Simulation summary

Calculations on N_{i} in alpha-quartz silicon(IV) oxide (space group P3221, No. 154) (μ_i = μ_i(pure element) for every species) with DFT-HSE06 (remark: a lower state may be missing; not checked against measurements) yield an energy of defect formation with the Fermi level at the gap centre of 4.67 eV, a q minimizing the formation energy E_f(q) at E_F = E_g/2 above the VBM of 0.00 e, a formation energy in the +3 charge state with the Fermi level at the valence band maximum of 0.56 eV, a formation energy in the +2 charge state with the Fermi level at the valence band maximum of 0.98 eV, a formation energy in the +1 charge state with the Fermi level at the valence band maximum of 2.35 eV and a formation energy in the 0 charge state with the Fermi level at the valence band maximum of 4.67 eV. Calculations on Ge_{S} in rhombohedral moly disulfide (at the 3a Wyckoff position, CN = 3 (Mo), d_avg = 2.40 Å, Δμ_i = 0 for all exchanged species, referenced to the pure elements) with r2SCAN+rVV10 with HSE06 band edges (remark: not checked against measurements) yield an energy of defect formation with the Fermi level at the gap centre of 2.90 eV and a q minimizing the formation energy E_f(q) at E_F = E_g/2 above the VBM of -1 e. With DFT-HSE06, we obtain for interstitial Ru in In3AlAs4 (space group P-43m) (an ordered alloy, with the pure elements as reservoirs) (remark: a lower state may be missing; a hybrid suits this metal reservoir poorly; not checked against measurements) an energy of defect formation with the Fermi level at the gap centre of 2.29 eV, a q minimizing the formation energy E_f(q) at E_F = E_g/2 above the VBM of 1 e, a formation energy in the +2 charge state with the Fermi level at the valence band maximum of 1.48 eV, a formation energy in the +1 charge state with the Fermi level at the valence band maximum of 1.78 eV and a formation energy in the 0 charge state with the Fermi level at the valence band maximum of 2.45 eV. Calculations on Ag_{Ta} in B-ditantalum pentoxide (space group C2/c, No. 15) (μ_i = μ_i(pure element) for every species) with DFT-HSE06 (remark: a hybrid suits this metal reservoir poorly; not checked against measurements) yield an energy of defect formation with the Fermi level at the gap centre of 12.05 eV, a q minimizing the formation energy E_f(q) at E_F = E_g/2 above the VBM of -3 e, a formation energy in the +3 charge state with the Fermi level at the valence band maximum of 10.02 eV, a formation energy in the -2 charge state with the Fermi level at the valence band maximum of 17.26 eV, a formation energy in the -3 charge state with the Fermi level at the valence band maximum of 19.19 eV and a formation energy in the -4 charge state with the Fermi level at the valence band maximum of 22.19 eV. Calculations on Cl_{i} in In4AsP3 (space group P-43m, No. 215) (ordered structure, atoms exchanged with the bulk elements) with r2SCAN+rVV10 with HSE06 band edges (remark: a lower state may be missing; not checked against measurements) yield an energy of defect formation with the Fermi level at the gap centre of 0.74 eV and a q minimizing the formation energy E_f(q) at E_F = E_g/2 above the VBM of 1 e. Calculations on Li_{i} in Al7InN8 (space group Cm, No. 8) (ordered structure, atoms exchanged with the bulk elements) with DFT-HSE06 (remark: a lower state may be missing; not checked against measurements) yield an energy of defect formation with the Fermi level at the gap centre of 0.49 eV, a q minimizing the formation energy E_f(q) at E_F = E_g/2 above the VBM of 1 e and a formation energy in the +1 charge state with the Fermi level at the valence band maximum of -1.78 eV. Calculations on B_{i} in diarsenic triselenide (space group C2/m, No. 12) (μ_i = μ_i(pure element) for every species) with DFT-HSE06 (remark: a lower state may be missing; not checked against measurements) yield an energy of defect formation with the Fermi level at the gap centre of 0.42 eV, a q minimizing the formation energy E_f(q) at E_F = E_g/2 above the VBM of 1 e, a formation energy in the +3 charge state with the Fermi level at the valence band maximum of -0.62 eV, a formation energy in the +1 charge state with the Fermi level at the valence band maximum of -0.09 eV and a formation energy in the -3 charge state with the Fermi level at the valence band maximum of 2.97 eV. With rev-vdW-DF2 with HSE06 band edges, we obtain for As_{Zr} in zirconium(IV) oxide (space group P42/nmc, No. 137) (μ_i = μ_i(pure element) for every species) (remark: not checked against measurements) an energy of defect formation with the Fermi level at the gap centre of 7.71 eV and a q minimizing the formation energy E_f(q) at E_F = E_g/2 above the VBM of 1 e. With r2SCAN with HSE06 band edges + a polaron self-interaction correction, we obtain for Si_{N} in w-aluminium nitride (μ_i = μ_i(pure element) for every species) (remark: not checked against measurements) an energy of defect formation with the Fermi level at the gap centre of 9.26 eV and a q minimizing the formation energy E_f(q) at E_F = E_g/2 above the VBM of 0.00 e. Calculations on B_{Hf} in ferroelectric orthorhombic hafnium(IV) oxide (μ_i = μ_i(pure element) for every species) with rev-vdW-DF2 with HSE06 band edges (remark: not checked against measurements) yield an energy of defect formation with the Fermi level at the gap centre of 5.27 eV and a q minimizing the formation energy E_f(q) at E_F = E_g/2 above the VBM of -1 e. Calculations on H on O's site in ZnInGaO4 (space group R3m) (on the 3a site with 1 Ga + 3 Zn neighbours at a mean 1.98 Å, with the pure elements as reservoirs) with r2SCAN with HSE06 band edges (remark: not checked against measurements) yield an energy of defect formation with the Fermi level at the gap centre of 2.31 eV and a q minimizing the formation energy E_f(q) at E_F = E_g/2 above the VBM of 1 e. With DFT-HSE06, we obtain for W_{B} in cubic boron monoarsenide (space group F-43m, No. 216) (μ_i = μ_i(pure element) for every species) (remark: a hybrid suits this metal reservoir poorly; not checked against measurements) an energy of defect formation with the Fermi level at the gap centre of 5.78 eV, a q minimizing the formation energy E_f(q) at E_F = E_g/2 above the VBM of 0.00 e, a formation energy in the +1 charge state with the Fermi level at the valence band maximum of 5.21 eV, a formation energy in the 0 charge state with the Fermi level at the valence band maximum of 5.78 eV and a formation energy in the -1 charge state with the Fermi level at the valence band maximum of 6.77 eV. With r2SCAN with HSE06 band edges, we obtain for Mo_{Sr} in cubic strontium titanium trioxide (space group Pm-3m, No. 221) (μ_i = μ_i(pure element) for every species) (remark: not checked against measurements) an energy of defect formation with the Fermi level at the gap centre of 2.62 eV and a q minimizing the formation energy E_f(q) at E_F = E_g/2 above the VBM of 4 e. With DFT-HSE06, we obtain for Na_{Ti} in tetragonal barium metatitanate (μ_i = μ_i(pure element) for every species) (remark: the perfect host is probably unstable at 0 K; a hybrid suits this metal reservoir poorly; not checked against measurements) an energy of defect formation with the Fermi level at the gap centre of 6.81 eV, a q minimizing the formation energy E_f(q) at E_F = E_g/2 above the VBM of -3 e, a formation energy in the +1 charge state with the Fermi level at the valence band maximum of 10.25 eV, a formation energy in the 0 charge state with the Fermi level at the valence band maximum of 10.30 eV and a formation energy in the -3 charge state with the Fermi level at the valence band maximum of 11.86 eV. With rev-vdW-DF2 with HSE06 band edges, we obtain for Ta_{Al} in Al7GaN8 (space group Cm, No. 8) (at the 4b lattice site of an ordered alloy, with 4 nitrogen neighbours averaging 1.89 Å from the site, atoms exchanged with the pure elemental phases) (remark: not checked against measurements) an energy of defect formation with the Fermi level at the gap centre of 2.65 eV and a q minimizing the formation energy E_f(q) at E_F = E_g/2 above the VBM of 2 e. With rev-vdW-DF2 with HSE06 band edges, we obtain for interstitial P in HfSiO4 (space group I41/amd) (with the pure elements as reservoirs) (remark: a lower state may be missing; not checked against measurements) an energy of defect formation with the Fermi level at the gap centre of 6.60 eV and a q minimizing the formation energy E_f(q) at E_F = E_g/2 above the VBM of 1 e.